Computed values

Sn (100)/C49-type TiSi2 (010) stack
functional: r2SCAN+rVV10
interfacial cleavage energy: 1.50 J/m²
interfacial work of adhesion (bounded above by 2γ of the metal): 1.19 J/m²
Young's contact angle: 0 °
equilibrium interfacial distance d0: 2.11 Å

P63mc Ru7B3(11-20) on Pmc21 ScAlN2(010) [wurtzite (10-10)]
functional: r2SCAN+rVV10
remark: this method failed a lab check: work of separation
work of separation (WoS): 3.00 J/m²

TiNiSn (110) covered by SrP (10-10)
functional: r2SCAN+rVV10
work of separation (WoS): 1.95 J/m²
closest atomic contact across the interface: 2.42 Å
interfacial dipole: -2.00 eV

RuO2 (110) covered by Mg (10-10)
functional: r2SCAN+rVV10
work of separation (WoS): 3.34 J/m²
closest atomic contact across the interface: 1.90 Å
Φ(Mg) − Φ(RuO2): -1.83 eV

MgO2H2 (0001) covered by monoclinic MoO2 (010)
functional: r2SCAN+rVV10
remark: this method failed a lab check: work of separation
work of separation (WoS): 0.27 J/m²

cubic TaN (100) covered by VN (100)
functional: r2SCAN+rVV10
work of separation (WoS): 1.85 J/m²
closest atomic contact across the interface: 2.02 Å
Φ(VN) − Φ(TaN): 0.77 eV

Pb(111) on RuSi(110) (caesium chloride structure)
functional: r2SCAN+rVV10
interfacial cleavage energy: 1.35 J/m²
interfacial work of adhesion (bounded above by 2γ of the metal): 0.93 J/m²
Young's contact angle: 0 °
equilibrium interfacial distance d0: 2.72 Å

Sb (0001)/CaTiO3 (100) stack
functional: r2SCAN+rVV10
remark: this method failed a lab check: a work of adhesion's change between two substrates
interfacial cleavage energy: 0.36 J/m²
interfacial work of adhesion (bounded above by 2γ of the metal): 0.36 J/m²

InGaAs2 (100) [zincblende (110)] covered by Cs2TeCl6 (110)
functional: r2SCAN+rVV10
work of separation (WoS): 0.55 J/m²
closest atomic contact across the interface: 2.26 Å
interfacial dipole: -0.82 eV

CaB2O4 (101) covered by In4Te3 (010)
functional: r2SCAN+rVV10
work of separation (WoS): 0.43 J/m²
closest atomic contact across the interface: 2.40 Å
interfacial dipole: 0.70 eV

rhombohedral GeTe (11-20) covered by GeS (001)
functional: r2SCAN+rVV10
work of separation (WoS): 0.33 J/m²
closest atomic contact across the interface: 2.64 Å
interfacial dipole: 0.07 eV

CuGaTe2 (110) covered by ZnSnAs2 (110)
functional: r2SCAN+rVV10
interfacial separation energy per unit area: 1.28 J/m²
minimum atom–atom separation across the interface: 2.34 Å
interfacial dipole: 0.10 eV

NbO (100) covered by WSi2 (001)
functional: r2SCAN+rVV10
work of separation (WoS): 4.02 J/m²
closest atomic contact across the interface: 2.43 Å
Φ(WSi2) − Φ(NbO): 1.59 eV

InN (10-10) covered by NaHF2 (11-20)
functional: r2SCAN+rVV10
work of separation (WoS): 0.66 J/m²
closest atomic contact across the interface: 2.20 Å
interfacial dipole: -1.22 eV

SiGe (110) covered by Ti2GaN (0001)
functional: r2SCAN+rVV10
remark: this method failed a lab check: work of separation
work of separation (WoS): 3.82 J/m²

Pb (111)/CoSi2 (110) stack
functional: r2SCAN+rVV10
interfacial cleavage energy: 1.52 J/m²
interfacial work of adhesion (bounded above by 2γ of the metal): 0.93 J/m²
Young's contact angle: 0 °
equilibrium interfacial distance d0: 2.25 Å